crystal  symmetry  system  functional  result
Al5B2P7  R3m  -  DFT-r2SCAN  formation energy -0.44 eV/atom
PbCd3S2Se2  Cm  +2% (100) biaxial strain  DFT-PBEsol  longest distance from Se to its first shell of neighbours 2.885 Å; strain normal to the (100) plane -2.576 %